First-principles data

Task: estimate the PBE0-D3(BJ)//ωB97X-D3(BJ) result for the dissociation of InCl2(AsH3) into InCl(AsH3) and Cl in the gas phase (remark: not checked against measurements).
Answer: D_0 2.13 eV

Task: estimate the r2SCAN-D4//ωB97X-D3(BJ) result for the gas-phase protolysis SiHCl3 + HI → SiCl3I + H2 (remark: the same calculation in ωB97M-V missed its lab check on activation energies).
Answer: singlet TS enthalpy relative to isolated reactants (T = 298 K) 161.6 kJ/mol

Q: What does rev-vdW-DF2 give for substitutional O on one Si site 0.6 Å below the Si-terminated C54-TiSi2(111) surface (indexed with a < b < c, O off-site after relaxation) (remark: this method missed its lab check on pure metals; the clean surface is partly reconstructed)?
A: The substitutional formation energy E_f (μ_O from gaseous H2O minus H2, μ_Si from bulk solid Si) is -0.52 eV and the segregation energy relative to the equivalent site 4.4 Å below the surface (negative if this site is favored) is -2.11 eV.

Q: What does r2SCAN+rVV10 with HSE06 band edges give for boron on the zinc site in ZnTe (remark: spin-orbit coupling matters here, and is left out; this method missed its lab check)?
A: The (-1/+1) charge transition level above the VBM is 1.70 eV and the (-1/+1) charge transition level below the CBM is 0.62 eV.

Q: What does r2SCAN give for flat, clean (110) facet of CsCl-structured RuSi (surface area per cell: 96 Å²)?
A: The top interlayer relaxation Δd12 (negative = contraction) is -0.9 %.

Q: What does r2SCAN give for t-phase Hf0.5Zr0.5O2 (P42/nmc) with 6.25% Dy (cation-site basis) and 1.56% compensating O vacancies (O-site basis) (zero stress, one Hf15Zr15Dy2O63 special quasirandom structure (SQS)) (remark: not checked against measurements)?
A: The mean optical dielectric constant is 4.86.

Q: What does r2SCAN+rVV10 give for HfO2 with the monoclinic P21/c structure and 6.25% cationic substitution by Ce (εxx = εyy = -1% referred to the polar phase's (001) plane, this phase's own lowest-energy orientation, one SQS realization, Hf30Ce2O64)?
A: The density ρ is 10.119 g/cc and the effective phonon frequency of the polar modes is 348 cm^-1.

Task: estimate the HSE06 on r2SCAN+rVV10 geometries result for a bilayer of H-MoSTe (S-Mo-Te from the bottom) on MoSe2 in AbA BcB stacking (bottom-up stacking notation, uppercase anions, strained into a commensurate 1×1 cell) (remark: not checked against measurements).
Answer: calculated energy gap 0.88 eV

Task: estimate the PBE0-D3(BJ) on r2SCAN+rVV10 geometries result for the reaction Si-H + HF → Si-F + H2 of one molecule with one Si-H bond in hydrogenated amorphous silicon-carbon alloy (a-SiC:H) with 42 at.% H (model composition Si40C44H60) (a single 1.48 Å bond taken as typical, Si under attack has 1 Si–H and 3 Si–C bonds, leaving H is bonded to 1 Si) (remark: not checked against measurements; the glass is a bond-switching model).
Answer: energy of the molecular precursor state relative to the gas-phase molecule plus the empty glass -0.29 eV

Task: estimate the r2SCAN+rVV10 result for the band of the Ge-O stretch of OH bonded to Ge (3 modes per cell) at the reacting site before the step O-H* + SiMe3(NMe2) → O-SiMe3* + HNMe2 on Ge(100)-(2×1) surface made up of H–Ge–Ge–OH dimers with all OH groups on one side of the row (1.3 nm² per periodic cell).
Answer: minimum harmonic wavenumber among the band's modes 641 cm^-1 and harmonic vibrational frequency of the band's highest mode 654 cm^-1

Task: estimate the r2SCAN result for vanadium replacing silicon at the carbon-core 90° Shockley partial basal dislocation in carborundum (P6_3mc) (4H polytype, Burgers vector 1/3⟨1-100⟩, line along ⟨11-20⟩, glide plane (0001), core structure: glide set, with the double-period reconstruction, one defect per 12.3 Å of line) (remark: this method missed its lab check in Si).
Answer: dislocation binding energy of the defect with charge 0, positive if attractive 0.91 eV, dislocation binding energy of the defect with charge +1, positive if attractive 0.58 eV and dislocation binding energy of the defect with charge -1, positive if attractive 1.04 eV

Q: What does HSE06 on r2SCAN geometries give for an extra Cu atom in organosilicate glass (SiCOH) with CH2 as a quarter of its bridges (charge 0, mean over cells) (remark: not checked against measurements; the glass is a bond-switching model; a saddle is unconfirmed)?
A: The migration barrier over 10 Å from the lowest-energy site is 0.88 eV.

Task: estimate the transition-state theory on r2SCAN+rVV10 result for the etch step (*O)2Si(OH)2 + H2O(g) → (*O)Si(OH)3 + *OH (H2O breaking the Si-O back bond, with a neighbouring group of the surface as the proton's relay; once the site has reacted with 1 H2O) on a-SiO2 (4.1 OH/nm²) (Si center with Si-O distances of 1.61, 1.63, 1.63 and 1.63 Å before reaction, 1.63 Å bond cleaved, 1.45 nm² simulation cell) (remark: this method missed its lab check on barriers; one patch of a glass that a learned potential made; one site of one small amorphous model; the surface is metastable, as it has a lower form).
Answer: log10 of the rate of passage through the TS in s⁻¹ per free site from the gas-phase reactant at 1 Torr and 250 °C -9.1, log10 of the rate of passage through the TS in s⁻¹ per free site from the gas-phase reactant at 1 Torr and 600 °C -5.0, log₁₀ of the surface reaction rate constant k (s⁻¹) from the adsorbed state at 25 °C -18.0, log₁₀ of the surface reaction rate constant k (s⁻¹) from the adsorbed state at 250 °C -5.4 and log₁₀ of the surface reaction rate constant k (s⁻¹) from the adsorbed state at 600 °C 1.2

Task: estimate the HSE06 result for HfCuSi (Pnma) (relaxed using the r2SCAN functional, b the shortest axis and c the longest).
Answer: resistivity–mean free path product for transport along a, constant-λ approximation 14.2 ×10⁻¹⁶ Ω m², ρλ along the b axis at constant λ 21.5 ×10⁻¹⁶ Ω m², ρλ along the c axis at constant λ 24.1 ×10⁻¹⁶ Ω m² and resistivity × mean free path (constant MFP, based on direction-averaged conductivity) 18.9 ×10⁻¹⁶ Ω m²

Q: What does B2GP-PLYP-D3(BJ)//ωB97X-D3(BJ) give for the dissociation of ZrH3(SH) into ZrH2(SH) and H in the gas phase (remark: not checked against measurements)?
A: The D_0 is 2.98 eV.

Q: What does harmonic transition-state theory on optB88-vdW//rev-vdW-DF2 give for the reaction SiHI* → SiH* + I* on Si-terminated ZrSi2(021) (axes c < a < b) (remark: the same calculation in rev-vdW-DF2 missed its lab check on barriers)?
A: The log10 kf(200 °C) in s⁻¹ is 10.6, the log10 kf(300 °C) in s⁻¹ is 11.0, the log10 kf(400 °C) in s⁻¹ is 11.2 and the 300 °C reverse rate constant per site at unit coverages, log10(k/s⁻¹) is 3.1.

Q: What does r2SCAN give for an O atom (bonded to 4 In; 2.97 Å from the defect) at an O vacancy holding one H (charge +1; as H on metal; the missing O was bonded to 4 In; nearest metals In at 2.1 Å, In at 2.2 Å, In at 2.3 Å, In at 2.6 Å and In at 3.5 Å) in a-InGaZnO (In:Ga:Zn = 10:1:1) (remark: such values missed their lab check; a learned potential made the glass)?
A: The ¹⁷O C_Q is 2.08 MHz and the electric-field-gradient (EFG) asymmetry η is 0.88.

Q: What does r2SCAN+rVV10 give for a free-standing (100) slab of tetragonal (P42/nmc) Hf0.5Zr0.5O2 with 8 cation layers (Miller indices referred to a 3.6 × 3.6 × 5.2 Å cell, alternating Hf and Zr planes, 1×2 supercell, clean surfaces) (remark: not checked against measurements; the film left that phase as it relaxed, and what it became depends on the search)?
A: The interlayer separation Δz between cation planes 1 and 2 (plane 1 at the surface, two-face average) is 1.166 Å, the interlayer separation Δz between cation planes 2 and 3 (plane 1 at the surface, two-face average) is 2.471 Å, the interlayer separation Δz between cation planes 3 and 4 (plane 1 at the surface, two-face average) is 1.320 Å and the interlayer separation Δz between cation planes 4 and 5 (plane 1 at the surface, two-face average) is 2.360 Å.

Task: estimate the harmonic transition-state theory on RPBE//rev-vdW-DF2 result for the reaction Rh(chd)* → Rh(cyclo[CH2CHCHCHCHCH])* + H* on Rh(111) (chd: 1,3-cyclohexadiene).
Answer: log10 kf(200 °C) in s⁻¹ 1.8, log10 kf(300 °C) in s⁻¹ 3.5, log10 kf(400 °C) in s⁻¹ 4.8 and 300 °C reverse rate constant per site at unit coverages, log10(k/s⁻¹) 5.8

Task: estimate the r2SCAN+rVV10//rev-vdW-DF2 result for CHCHCH adsorbed on Al/Rh-terminated RhAl(110) (remark: the same calculation in rev-vdW-DF2 missed its lab check).
Answer: E_f (vs. CH4(g), H2(g)) 4.05 eV

Q: What does r2SCAN ΔSCF on r2SCAN+rVV10 geometries give for a Cl atom (bonded to Si of the surface) of reacted SiMeCl3 (split into CH3Cl2Si (on Si) and Cl (on Si)) on bare Si(100), with buckled dimers (p(2×2)) (coverage 0.85 per nm²) (remark: not checked against measurements; other products may be lower)?
A: The core-level Cl 2p3/2 binding-energy shift (relative to Cl bonded to Si in gaseous SiMeCl3) is -2.19 eV, the initial-state part of the Cl 2p3/2 shift (relative to Cl bonded to Si in gaseous SiMeCl3) is -0.04 eV and the final-state (screening) part of the Cl 2p3/2 shift (relative to Cl bonded to Si in gaseous SiMeCl3) is -2.15 eV.

Q: What does r2SCAN give for an In atom (bonded to 5 O; to 4 O without the defect; 3.82 Å from the defect) at interstitial H (charge -1; as H on metal; nearest metals Ga at 1.6 Å, Ga at 2.0 Å, Ga at 2.8 Å, Zn at 3.3 Å and In at 3.4 Å) in amorphous InGaZnO4 of low density (4.75 g/cm³) (remark: not checked against measurements; a learned potential made the glass; usually not the lowest form at this charge; without the cell's charged background, about 0.2 eV higher per unit of positive charge; with the core hole its sign may differ)?
A: The initial-state In 1s core-level shift (CLS) from the mean In binding energy in the defect-free film is 0.12 eV and the initial-state In 1s core-level binding energy shift relative to the same atom in the defect-free structure is -0.23 eV.

Task: estimate the harmonic transition-state theory on r2SCAN+rVV10//rev-vdW-DF2 result for dissociation of adsorbed SiHI into SiI* and H* on Si-terminated CoSi2(111) (remark: the same calculation in rev-vdW-DF2 missed its lab check on barriers).
Answer: log10 kf(200 °C) in s⁻¹ 4.7, log10 kf(300 °C) in s⁻¹ 6.2, log10 kf(400 °C) in s⁻¹ 7.3 and 300 °C reverse rate constant per site at unit coverages, log10(k/s⁻¹) 2.8

Q: What does PBEsol give for ZrO2:Si (Pca2₁, Si on 6.25% of cation sites) ((001) layer strained biaxially by -2%, random alloy modelled by a single Zr30Si2O64 SQS, no domain walls, long axis as 1 and polarization direction as 3, fluorite taken as the nonpolar reference) (remark: not checked against measurements)?
A: The stiffness coefficient C11 is 364 GPa, the stiffness coefficient C22 is 372 GPa, the stiffness coefficient C33 is 400 GPa, the stiffness coefficient C23 is 147 GPa, the stiffness coefficient C13 is 121 GPa and the stiffness coefficient C12 is 164 GPa.

Q: What does a mean-field microkinetic model on rev-vdW-DF2 (worse than guessing on published processes) give for thermal ALD of Ni2Si on Ni-terminated δ-Ni2Si(100) (axes b < a < c) from Ni(EtCp)2, then SiH4 (doses: 10 Pa for 2 s then 100 Pa for 10 s, with 5 s purges) (remark: this model missed its lab check; growth from the precursor alone may be false; the model has no sink for the precursor's carbon, so any that stays limits growth; saturation is unsure, as dense layers rebuild the surface; unlimited, CVD-like growth from an endless supply of gas, off the film's composition, with solid C favoured; may be a numerical spike)?
A: The net Ni GPC at 300 °C is 0.41 atoms/nm² and the net Si GPC at 300 °C is 0.83 atoms/nm².

Task: estimate the r2SCAN+rVV10 result for a C atom (bonded to 2 O and C) of intact adsorbed EtCOOH on 0.25 ML O(hcp)/Ru(0001)-(2×2) (areal coverage of 0.99 per square nanometer).
Answer: smallest bond length d(C–O) 1.23 Å, largest bond length d(C–O) 1.31 Å, internuclear distance of the carbon-carbon bond 1.50 Å and height above the topmost non-hydrogen atom of the adsorbate-free surface 2.0 Å

Q: What does HSE06 give for Va_O–Va_O in monoclinic hafnium(IV) oxide (P2_1/c) (minimum-energy configuration at every charge state) (remark: the pair may not be bound; not checked against measurements)?
A: The lowest of the three principal elastic dipole components, charge +2, Fermi level pinned to the VBM (positive = lattice dilation) is -4.5 eV, the intermediate principal value of the force dipole tensor (elastic dipole, positive for dilation of the crystal) in the +2 charge state, EF at the valence band top is -1.0 eV and the elastic dipole tensor, max. principal value (q = +2, EF at VBM, > 0 for expansion) is 6.1 eV.

Q: What does r2SCAN give for SrAg2 (Imma) (r2SCAN-optimized geometry with lattice parameters a < b < c)?
A: The ballistic conductance per unit area across the (001) plane is 0.399 ×10¹⁵ S/m², the ballistic conductance per unit area across the (100) plane is 0.428 ×10¹⁵ S/m², the ballistic conductance per unit area across the (010) plane is 0.338 ×10¹⁵ S/m², the ballistic conductance per unit area across the (110) plane is 0.435 ×10¹⁵ S/m², the ballistic conductance per unit area across the (101) plane is 0.429 ×10¹⁵ S/m² and the ballistic conductance per unit area across the (011) plane is 0.373 ×10¹⁵ S/m².

Q: What does r2SCAN+rVV10 give for the reaction SiMe3(NMe2) → SiMe3* + NMe2* (dissociative adsorption) on bare amorphous Al2O3 (1.11 nm² cell) (remark: this method missed its lab check on barriers; one patch of a glass that a learned potential made)?
A: The activation energy from the adsorbed state is 0.43 eV, the ETS relative to the separated reactants is -1.54 eV and the activation barrier for the reverse reaction is 0.66 eV.

Q: What does CCSD(T)//ωB97X-D3(BJ) give for the gas-phase ion-pair formation e⁻ + MgH(NEtMe) → MgH⁻ + NEtMe⁺ (rearranged) + e⁻ (remark: not checked against measurements)?
A: The thermodynamic threshold energy at 0 K is 7.44 eV.

Q: What does r2SCAN+rVV10 give for an unsupported (001) nanosheet comprising 6 cationic layers of orthorhombic Pca21-HfO2 (polar axis c, 1×2 cell, with 2 × (OH⁻ added on the positive face and H⁺ added on the negative face), doped with 1 La for Hf and 1 interstitial H per 52 Å² cell, dopants in the outermost cation layer at the polarization's negative face) (remark: not checked against measurements; sensitive to the arrangement of H; the k-mesh can miss a band edge)?
A: The ionization energy I at the face with positive polarization charge is 6.88 eV, the ionisation energy at the polarisation's negative face is 5.32 eV, the electron affinity of the positive polar surface is 2.66 eV, the χ (P⁻ surface) is 1.11 eV and the calculated energy gap (counting any surface states) is 4.22 eV.

Q: What does r2SCAN give for H_i–O_i in baddeleyite (zirconium(IV) oxide) (charge state -1) (remark: such values missed their lab check)?
A: The initial-state O 1s BE shift vs. pristine bulk (one atom, 0.5 Å from defect center) is 0.23 eV, the initial-state O 1s BE shift vs. pristine bulk (one atom, 2.2 Å from defect center) is -0.31 eV, the initial-state O 1s BE shift vs. pristine bulk (one atom, 2.3 Å from defect center) is -0.28 eV, the initial-state O 1s ΔBE referenced to the defect-free host (1 atom, distance to defect center 2.4 Å, algebraic minimum over 2 nonequivalent sites at that distance) is -0.57 eV, the O 1s BE shift vs. defect-free bulk in the initial-state approximation (single atom 2.4 Å from the defect centre, higher-valued of 2 environments at this distance) is -0.12 eV and the initial-state O 1s BE shift vs. pristine bulk (one atom, 2.6 Å from defect center) is -0.38 eV.